Computed values

crystal; system; functional; remark; result
the reaction CH2CHCH2* → CH2CH* + CH2* on Si-terminated NiSi2(111); -; optB88-vdW//rev-vdW-DF2; the same calculation in rev-vdW-DF2 missed its lab check; activation barrier from the adsorbed reactant 1.86 eV
dissociation of adsorbed cyclo[C(CH₂CH₃)(SiI₃)CHCHCHCH] into adsorbed EtCp and SiI₃ on the Ni-terminated δ-Ni₂Si(100) surface (lattice parameters b < a < c); -; r2SCAN+rVV10//rev-vdW-DF2; "the same calculation in rev-vdW-DF2 missed its lab check; the path may rise further; only an estimate, as no saddle converged; further bonds break past the saddle"; "activation barrier from the adsorbed reactant 0.32 eV; energy of the transition state relative to the gas-phase reactant -2.01 eV"
the reaction Ta(CH3O)2* → Ta(CH3O)* + CH3O* on N-terminated ε-TaN(10-11); -; optB88-vdW//rev-vdW-DF2; the same calculation in rev-vdW-DF2 missed its lab check; activation barrier from the adsorbed reactant 0.86 eV
the reaction cyclo[CCCCCH(O)CH]* → CCHCH(O)CCC* on Mo(110); -; optB88-vdW//rev-vdW-DF2; the same calculation in rev-vdW-DF2 missed its lab check; activation barrier from the adsorbed reactant 0.45 eV
PF_ads → F_ads + P_ads on the (111) surface of rhodium; -; r2SCAN+rVV10//rev-vdW-DF2; "the same calculation in rev-vdW-DF2 missed its lab check; the slab's lower magnetic state isn't used"; activation barrier from the adsorbed reactant 1.13 eV
elementary step Ir(CH₂CHCH₂)₂(CH₂CHCH)* → Ir(CH₂CHCH₂)₂* + CH₂CHCH* on IrAl(110) with mixed Al/Ir termination; -; rev-vdW-DF2; this method missed its lab check; activation barrier from the adsorbed reactant 0.59 eV
the reaction Co(CH2CHCH2)(CO)* → Co(CO)* + CH2CHCH2* on Si-terminated CoSi2(111); -; r2SCAN+rVV10//rev-vdW-DF2; the same calculation in rev-vdW-DF2 missed its lab check; activation barrier from the adsorbed reactant 0.70 eV
the reaction SiClN(CH3)2* → SiN(CH3)2* + Cl* on Si-terminated IrSi(011) (axes b < a < c); -; RPBE//rev-vdW-DF2; -; activation barrier from the adsorbed reactant 0.86 eV
reaction AlH2(Cp)* → AlH2* + (Cp)* on Al/Rh-terminated RhAl(110); -; r2SCAN+rVV10//rev-vdW-DF2; the same calculation in rev-vdW-DF2 missed its lab check; "activation barrier from the adsorbed reactant 0.44 eV; energy of the transition state relative to the gas-phase reactant -3.38 eV"
splitting of Al(C₂H₅)₃F* into Al(C₂H₅)₂F* and C₂H₅* on the Al₃Ti(110) surface with aluminum as the outermost layer; -; RPBE//rev-vdW-DF2; -; activation barrier from the adsorbed reactant 0.64 eV
the reaction SiCl3N(CH3)2* → SiCl2N(CH3)2* + Cl* on Si-terminated ZrSi2(021) (axes c < a < b); -; rev-vdW-DF2; this method missed its lab check; "activation barrier from the adsorbed reactant 0.44 eV; energy of the transition state relative to the gas-phase reactant -0.24 eV"
CH₂* → CH* + H* over Ir(111) with a CH precoverage of 7.8 per nm²; simulation cell of 1.03 nm² in the surface plane; r2SCAN+rVV10//rev-vdW-DF2; the same calculation in rev-vdW-DF2 missed its lab check on clean surfaces' barriers; "activation barrier from the adsorbed reactant 0.21 eV; reverse activation barrier from the separately adsorbed products 0.54 eV"
ligand dissociation step Al(C₂H₅)(acac)(ad) → Al(C₂H₅)(ad) + acac(ad) on the Al/Sc-terminated (111) face of Al₃Sc; acac: acetylacetonate; optB88-vdW//rev-vdW-DF2; "the same calculation in rev-vdW-DF2 missed its lab check; the saddle has no imaginary mode on a rigid slab"; activation barrier from the adsorbed reactant 0.52 eV
loss of one Br atom from adsorbed W(CH₃)Br to the W(110) surface, leaving W(CH₃)* and Br*; -; optB88-vdW//rev-vdW-DF2; the same calculation in rev-vdW-DF2 missed its lab check; activation barrier from the adsorbed reactant 0.50 eV
the reaction Ti(NH3)CpCl3* → Ti(NH3)CpCl2* + Cl* on N/Ti-terminated TiN(100); -; r2SCAN+rVV10//rev-vdW-DF2; the same calculation in rev-vdW-DF2 missed its lab check; activation barrier from the adsorbed reactant 0.55 eV
splitting of the adsorbed amidinate complex Al(CH₃CH(CH₂)CH₃)(Me-amd) into Al(Me-amd) and CH₃CH(CH₂)CH₃ adsorbates on NiAl(110) terminated by aluminum and nickel; Me-amd: N,N'-dimethylacetamidinate; RPBE//rev-vdW-DF2; -; activation barrier from the adsorbed reactant 0.78 eV